Calculated properties

LiAgZnF$_4$ (Imma) by HSE → theoretical energy band gap 3.79 eV
Hf2ZnIn (P4/mmm) by r²SCAN → number of 5p electrons per indium atom in filled states 2.3, E$_F$-referenced center of mass of the occupied In 5p partial DOS -3.17 eV
Ni$_3$PtCu$_3$ (P6$_3$/m) by r²SCAN → electronic density of states N(E$_F$) with SO coupling 0.80 per eV per atom, cohesive energy per atom with spin-orbit coupling (SOC) 4.37 eV/atom
Ca$_6$As$_2$PN (P2$_1$/c) by r²SCAN+rVV10 → main component V$_{zz}$ of the EFG tensor at As -3.44 ×10²¹ V/m², asymmetry parameter of the electric field gradient at As 0.27, absolute value of the nuclear quadrupole coupling constant of arsenic 25.9 MHz, highest As NQR frequency 13.1 MHz, main component V$_{zz}$ of the EFG tensor at P 1.98 ×10²¹ V/m², asymmetry parameter of the electric field gradient at P 0.86
TlTcBr$_6$ (C2/m) by r²SCAN+rVV10 → electron effective mass at 11° from [101] 0.32 m0, electron effective mass at 10° from [10$\bar{1}$] 0.68 m0, electron mass parallel to the b-axis 3.0 m0
KMgNiAtO$_6$ (P312) by r²SCAN+U → ΔE to next VB (same spin) 0.00 eV
SrRhGa$_4$Ge$_2$ (P4/mmm) by r²SCAN → ρλ along the worst axis 30.3 ×10⁻¹⁶ Ω m²
RaSrBr$_4$ (R$\bar{3}$m) by r²SCAN+rVV10 → electron density-of-states effective mass 0.32 m0, effective density of states at the conduction band edge at room temperature 4.5e+18 cm⁻³, energy offset of the second conduction band from the first 1.00 eV, hole effective mass m$_h$* 1.2 m0, hole density-of-states effective mass 3.7 m0, effective density of states for holes at room temperature 1.8e+20 cm⁻³
montroydite (mercuric oxide) (Pnma) by r²SCAN+rVV10 → minimum Hg–O interatomic distance 2.03 angstrom
Na$_2$Tl$_3$InI$_6$ (C2/m) by r²SCAN+rVV10 → atomic volume 38.7 Å³ per atom
BaAgF4 (C2/c) by r²SCAN → second-order elastic constant C$_{44}$ 36.7 GPa, second-order elastic constant C$_{55}$ 17.8 GPa, second-order elastic constant C$_{66}$ 10.8 GPa, second-order elastic constant C$_{15}$ -1.3 GPa, second-order elastic constant C$_{25}$ 4.4 GPa, second-order elastic constant C$_{35}$ -14.6 GPa
AgGa$_7$Al$_3$ (P3m1) by r²SCAN → ρλ along the worst axis 18.4 ×10⁻¹⁶ Ω m²